Computed values

Within transition-state theory on rev-vdW-DF2//r2SCAN+rVV10, the reaction [C4H9S]* + Hf(MeCp)2Me(OMe) → Me* + [C4H9S]Hf(MeCp)2(OMe) (Hf(MeCp)2Me(OMe) = methoxo(methyl)bis(methylcyclopentadienyl)hafnium) at a full inhibitor layer of butanethiol (bound by BuSH → C4H9S* + ½ H2; 5.7 per nm²), less one molecule per cell, on bare ruthenium(0001) (1.57 nm² surface unit cell, gas-phase pressure of 10 Pa) (remark: not checked against measurements; from a constrained structure, not a true saddle; the final products' energy is unknown; with estimated vibrations) is found to have a log10(r_net / s⁻¹) per site at 150 °C, competing reactions neglected of -44.4, a log10(r_net / s⁻¹) per site at 250 °C, competing reactions neglected of -36.7 and a log10(r_net / s⁻¹) per site at 350 °C, competing reactions neglected of -31.5.
Within PBE0-D3(BJ) on r2SCAN+rVV10 geometries, the reaction Al-O + HBr → Al-Br + H-O of one molecule with one Al-O bond in amorphous Al2O3 (at one 1.74 Å bond picked as typical, with the attacked Al bonded to 4 O, and the leaving O to 3 Al at angles of 114° and 116° to the bond) (remark: the same calculation in r2SCAN+rVV10 missed its lab check on reaction energies; a learned potential made the glass; other bonds change too; the search is unsure in glasses with a metal; the attacked bond doesn't fully break) is found to have a reaction energy relative to the gas-phase molecule and the pristine glass (negative = exothermic) of 0.85 eV.
the abstraction of one CH3CH(CH2)CH3 ligand from Al(CH3CH(CH2)CH3)3Br* by ScBr2* to yield Al(CH3CH(CH2)CH3)2Br* and Sc(CH3CH(CH2)CH3)Br2* on Al/Sc-terminated Al3Sc(111) was studied in harmonic transition-state theory on RPBE//rev-vdW-DF2 (remark: the saddle is only one stage's, and another may be higher; DFT didn't follow the whole path), where its 200 °C forward rate constant per site at unit coverages, log10(k/s⁻¹) equals 10.8, its 300 °C forward rate constant per site at unit coverages, log10(k/s⁻¹) equals 11.3, its 400 °C forward rate constant per site at unit coverages, log10(k/s⁻¹) equals 11.6 and its log10 of the reverse rate constant in s⁻¹ at 300 °C, per site at unit coverages equals 4.0.
Si0.5Ge0.5(100)-(2×1), with one H on each dimer atom, after replacing 3.3 H per nm² by I (simulation cell with a 1.23 nm² cross-section parallel to the surface) was studied in RPBE//r2SCAN+rVV10 (remark: one random arrangement of the alloy; r2SCAN+rVV10 missed its lab check on level shifts), where its change in the vacuum level from the unmodified surface, with potentials aligned deep in the slab equals 0.75 eV.